- H-covered Si(001)-2×1, reaction Ga(CH3)3(g) + H* → Ga(CH3)2* + CH4(g) (exchange with a surface group; the two bonds swap partners) at a surface Si atom, 2.36 nm² cell: HSE06-D3(BJ)//r2SCAN+rVV10 with a ωB97M-V cluster correction (remark: not checked against measurements) reactant adsorption energy (negative if bound) -0.49 eV, reaction energy from separated reactants to separated products -0.92 eV, reaction energy from isolated reactants to adsorbed products (before desorption) -1.10 eV, desorption energy E_des of the gaseous product 0.18 eV
- hydroxylated (-111) surface of monoclinic ZrO2, bearing 4.5 bridging OH groups per square nanometre, reaction O-H* + SiCl4 → O-SiCl3* + HCl (first ligand exchange), 1.33 nm² surface cell: HSE06-D3(BJ)//r2SCAN+rVV10 (remark: r2SCAN+rVV10 missed its lab check on barriers; the products lie above the transition state; the saddle covers only part of the step) surface reaction barrier from the adsorbed reactant, E_act 0.80 eV, transition-state energy relative to the separated reactants -1.55 eV, effective energy barrier including the desorption step (largest climb from any state to any later state) 0.97 eV
- indium gallium zinc oxide (P2/m, #10), Tc on the Ga site, Ga/Zn order: rows, defect charge: +2, spin S: 1, approx. point group: Cs: PBEsol on HSE06 geometries summed spin population Σρ(Ga) 0.01 electrons, summed spin population Σρ(In) 0.02 electrons, summed spin population Σρ(O) 0.61 electrons, summed spin population Σρ(Tc) 1.34 electrons, summed spin population Σρ(Zn) 0.02 electrons
- elementary step SiF3I* + * → SiF3* + I* on TaSi2(10-12) with Si termination: harmonic transition-state theory on rev-vdW-DF2 (remark: this method missed its lab check on barriers; the surface itself rearranges) 300 °C reverse rate constant per site at unit coverages, log10(k/s⁻¹) -1.0
- fluorinated bixbyite In2O3(111) with 3.4 F/nm², ligand transfer F* + HI → I* + HF, which hands I to a top In atom (originally bonded to 3 O and 3 F), 1.78 nm² surface cell: transition-state theory on HSE06-D3(BJ)//r2SCAN+rVV10 (remark: r2SCAN+rVV10 missed its lab check on barriers) log10 of the rate of passing over the activation barrier in s⁻¹ per available site, gas reactant at 1 Torr, 150 °C 0.0, log10 of the rate of passing over the activation barrier in s⁻¹ per available site, gas reactant at 1 Torr, 250 °C 0.5, log10 of the rate of passing over the activation barrier in s⁻¹ per available site, gas reactant at 1 Torr, 350 °C 0.8, base-10 logarithm of the forward rate constant in s⁻¹ at 150 °C, with the adsorbed state as the initial state 6.0, base-10 logarithm of the forward rate constant in s⁻¹ at 250 °C, with the adsorbed state as the initial state 7.1, base-10 logarithm of the forward rate constant in s⁻¹ at 350 °C, with the adsorbed state as the initial state 7.9
- gaseous Rh(hfac), name: (hexafluoroacetylacetonato)rhodium: B2GP-PLYP-D3(BJ)//ωB97X-D3(BJ) (remark: not checked against measurements; a ground state's spin is unsure; spin-contaminated) vertical electron affinity (VEA) 1.64 eV
- freestanding (101)-oriented HfO2 thin film 12 cation layers thick, cut from the ferroelectric orthorhombic Pca2_1 phase, polar axis along c, 3 H2O adsorbed on each surface and 1 H⁺ transferred from the positive to the negative surface per 36 Å² cell: LDA on r2SCAN+rVV10 geometries (remark: not checked against measurements) specific surface energy (mean of both faces, relative to the crystal and free H2O at 0 K) -0.44 J/m^2, E − E_ref (ref.: bulk monoclinic P21/c with isolated H2O at 0 K) -35.4 meV per cation, energy of the parent bulk crystal relative to the bulk monoclinic (P21/c) phase 48.6 meV per cation, H2O adsorption energy per cell relative to the bare film (negative = favorable) -12.745 eV
- α-cristobalite SiO2(101) with 4.9 single silanols per nm², surface O atom (bonded to H and Si, and to Hf of the adsorbate; 0.1 Å above the adsorbate-free surface's top heavy atom) beside the adsorbed product of the step Si-O-H* + HfCl4 → Si-O-HfCl3* + HCl (earlier: SiCl4 binds at O-H and loses Cl as HCl, then H2O replaces the grafted group's Cl with OH, releasing HCl (three times)), coverage 0.61 per nm²: r2SCAN ΔSCF on r2SCAN+rVV10 geometries (remark: its lab check passed, but had no case like this; the product may have lower forms) E_B(O 1s) (adsorbate-free surface E_vac = 0, calibrated to one experimental line) 539.37 eV, O 1s core-level shift with respect to the substrate line 1.40 eV, O 1s core-level shift excluding final-state screening, relative to the same line of the substrate 1.33 eV, final-state relaxation term in BE(O 1s) − BE(substrate O 1s) 0.07 eV
- clean Cu(111) surface, reaction Ru(dmbd)(CO)3 → Ru(CO)3* + dmbd* (Ru(dmbd)(CO)3 = tricarbonyl(2,3-dimethylbutadiene)ruthenium) at a full inhibitor layer of ethanol (bound by EtOH → C2H5O* + ½ H2; 4.7 per nm²), less one molecule per cell,, A = 1.48 nm², P = 10 Pa: transition-state theory on r2SCAN+rVV10 (remark: not checked against measurements; a by-product's leaving isn't counted; from a constrained structure, not a true saddle; the inhibitors move aside, over an unknown barrier; the product can fall back, so it assumes a further step that takes 1 s; with estimated vibrations) log10 of the net rate per site in s⁻¹ at 150 °C, for this reaction in the absence of competing ones -4.5, log10 of the net rate per site in s⁻¹ at 250 °C, for this reaction in the absence of competing ones -6.4, log10 of the net rate per site in s⁻¹ at 350 °C, for this reaction in the absence of competing ones -7.7
- wurtzite AlN (P63mc), B on Al's site next to a vacancy of N, in its lowest form at each charge: DD-r2SCAN (remark: not checked against measurements) algebraically smallest eigenvalue of P_ij, the elastic dipole tensor, in the 0 charge state (positive if the crystal expands) -17.2 eV, middle principal value of the elastic dipole tensor P_ij at q = 0 (positive = expands the crystal) -16.4 eV, highest principal component of the elastic dipole tensor, P_max (charge state 0, positive for expansion of the host) -0.6 eV
- amorphous Ta2O5 surface with an OH density of 4.7 nm⁻², full inhibitor layer of pyridine (bound by pyridine → pyridine*), 1.27 nm² supercell, coverage of 1.6 molecules/nm²: transition-state theory on rev-vdW-DF2//r2SCAN+rVV10 (remark: r2SCAN+rVV10 missed its lab check on layers' densities and losses; one more molecule would fit; one patch of a glass that a learned potential made; the slab has a lower form) 150 °C rate constant for desorption as the intact molecule, as log10(k/s⁻¹) 4.7, 250 °C rate constant for desorption as the intact molecule, as log10(k/s⁻¹) 7.1, 350 °C rate constant for desorption as the intact molecule, as log10(k/s⁻¹) 8.7, 450 °C rate constant for desorption as the intact molecule, as log10(k/s⁻¹) 9.8
- extra Pb atom in FSG dielectric (SiOF) (7% F), net charge 0, mean of per-cell minimum-energy sites: r2SCAN+rVV10 on r2SCAN geometries (remark: not checked against measurements; the glass is a bond-switching model) heat of solution relative to bulk Pb 2.45 eV, solution energy with a gas-phase Pb atom as reference -0.65 eV
- aqueous cleavage of the Si-Si bond of Si(BH3⁻)(SiH3)(OH)-SiH3 (a cluster model of silicon with boron) by HF, 3 additional explicit water molecules, 1 M etchant, direct pathway without adduct formation: LC-ωPBE-D3(BJ)/SMD//B3LYP-D4 (remark: this method missed its lab check; the change with temperature is unreliable) log10 k (Eyring, per bond, k in s⁻¹, 80 °C, 1 M etchant) -6.0
- O₂Si≡Si• centre near the SiO2/Si(110) interface, 1.4 Å into the amorphous SiO2 from interface 1, total charge +1, reaction: Si-H + H in a bond of the channel → bare Si + H2: HISS (remark: one path at one site in one model; the same calculation in HSE06 missed its lab check) ΔE_IS relative to a lone neutral dangling bond, H2 gas and a hole at E_v of Si -1.12 eV, E(TS) w.r.t. isolated neutral DB + gas-phase H2 + hole at E_VBM(Si) 0.52 eV, final-state energy relative to the isolated neutral dangling bond, gas-phase H2 and a hole at the Si VBM -0.86 eV
- Pca2₁ HfO2 with 3.12% Ba on cation sites, compensated by vacancies on 1.56% of O sites, (111) film, in-plane biaxial strain +1%, a single quasi-random Hf31BaO63 configuration: DFT (LDA) (remark: not checked against measurements) calculated energy band gap (counting any defect levels) 3.93 eV
- gas-phase dissociative ionization e⁻ + InH(NMe2) → In(NMe2)⁺ + H + 2 e⁻: r2SCAN-D4//ωB97X-D3(BJ) (remark: not checked against measurements) thermodynamic threshold energy at 0 K 7.96 eV
- bare TiN (100) substrate, surface Ti atom (bonded to 5 N, and to Cl of the adsorbate; 0.1 Å below the adsorbate-free surface's top heavy atom; one of 3 alike) beside intact adsorbed AlCl3, coverage 0.86 × 10¹⁴ cm⁻²: r2SCAN+rVV10 minimum Ti–N bond length 2.04 angstrom, maximum Ti–N bond length 2.22 angstrom, length of the Ti-Cl bond to the adsorbed species 2.87 angstrom
- nickel disilicide (Fm-3m, #225), H in an interstitial position: LAK + defect scattering theory (remark: not checked against measurements; the real crystal may never be dilute in its defects; another form may be the real one) Δρ_0/c in the dilute limit 0.570 μΩ cm per at.%
- Mn + Pb system (two neutral atoms in free space), lowest state identified, negative values mean the lead end is negative: scalar-relativistic r2SCAN dipole at 0.35 Å internuclear separation -0.74 D, dipole at 0.4 Å internuclear separation 0.56 D, dipole at 0.45 Å internuclear separation 1.16 D, dipole at 0.5 Å internuclear separation -0.24 D, dipole at 0.6 Å internuclear separation 1.25 D, dipole at 0.7 Å internuclear separation 2.02 D
- an O vacancy near the interface of amorphous Al2O3 on amorphous SiO2, 2.1 Å into the amorphous Al2O3 from interface 2, at a site bonded to 3 Al: DFT-HSE06 (remark: one site in one model) net spin moment of the cell at charge 0 0.00 Bohr magnetons, closest Al–Al distance across the vacancy at charge 0 2.63 angstrom
- SiHI3 adsorbed on the Si-terminated (112) surface of tetragonal WSi2: rev-vdW-DF2 (remark: this method missed its lab check on binding energies; a pose with a barely broken bond is lower; some starts fell apart, so it may be short-lived) Gibbs adsorption energy within the harmonic approximation at 200 °C and 10 Pa 0.63 eV, Gibbs adsorption energy within the harmonic approximation at 300 °C and 10 Pa 0.89 eV, Gibbs adsorption energy within the harmonic approximation at 400 °C and 10 Pa 1.16 eV
- O vacancy with 2 added H atoms near the amorphous Al2O3/amorphous InGaZn4O7 interface, a-InGaZn4O7 side of interface 1, d = 2.2 Å: HISS (remark: one site in one model; a lower structure may be missing; the passivant doesn't stay bonded at the defect; includes a wider rearrangement of the stack; not checked against measurements) defect passivation energy, H2 molecule reference, mid-gap Fermi level of amorphous InGaZn4O7 (negative = energy released) -2.76 eV
- AlP (F-43m), slip by 1/6[11-2] on (111), in the glide set, beside an intrinsic fault, as in twinning: HSE06 on r2SCAN geometries (remark: not checked against measurements) unstable stacking fault energy γ_usf relative to the perfect crystal, relaxed only along the fault normal 1490 mJ/m², generalised planar fault energy at full slip, measured from the fault-free crystal, with relaxation restricted to the normal direction 14.8 mJ/m²
- gaseous CHFBr2, name: dibromofluoromethane: ωB97X-D3(BJ) C–H interatomic distance 1.086 angstrom, C–F interatomic distance 1.349 angstrom, carbon–bromine distance (centre to ligand) 1.919 angstrom, θ(Br–C–Br) 112 degrees, Br–C–F interatomic angle 110 degrees, Br–C–H interatomic angle 108 degrees